Computed values

[Stillinger-Weber (force field)] Cd5STe4 (Cm): volume = 32.0 Å³ per atom
[PBEsol] orthorhombic W2MoSi6 (001) surface (C222), 13.2 Å thick layer: work function = 4.33 eV
[EAM (force field)] Fe3Ni2 (C2/m): lowest optical phonon at the zone centre (negative if imaginary) = 93.90 cm⁻¹
[PBE0@PBE] tetragonal tin(II) fluoride: calculated smallest direct gap = 5.544 eV
[r2SCAN] W2MoS6, bismuth replacing tungsten (BiW) (site 1 of 2) in a sheet, 25% Bi doping: work function = 5.66 eV
[PBE] tetragonal Li6ZnO4 (P4_2/nmc), copper replacing zinc (CuZn), 1 of 4 replaced: lattice constant a = 6.581 Å, lattice constant c = 4.655 Å, mean distance from the doped site to its 4 nearest neighbours = 2.007 Å, change in volume per atom = -0.133 %
[optB86b-vdW] monoclinic TaReS4 (Pm), nanosheet, 2-layer-thick film (remark: doubtful): ionization potential = 5.48 eV
[HSE06] 2H-LiNbS2 (P63/mmc): calculated widest gap near the Fermi level = 1.198 eV, calculated gap between filled and empty levels = 1.198 eV
[PBEsol] cubic Sn3SiC4 (P-43m), neutral carbon vacancy (VC), 32-atom supercell (remark: doubtful: the moment doesn't fit the electron count, so bands are partly filled on this k-mesh): net spin moment of the cell = 0.665 μB, largest spin moment on one atom = 0.093 μB
[PBE] orthorhombic PdNiSi2 (Pmc2_1): lattice constant a = 3.396 Å, lattice constant b = 5.931 Å, lattice constant c = 5.411 Å, density = 6.744 g/cm³, mean distance to the nearest neighbour = 2.349 Å, shortest distance between two atoms = 2.326 Å
[PBE+D3(BJ)] monoclinic BiInSe3 (P2_1/m), nanosheet, layer number N = 1: energy of formation = -0.38 eV per atom
[PBEsol] tetragonal AgCuIn4 (I422): lattice constant a = 6.741 Å, lattice constant c = 5.407 Å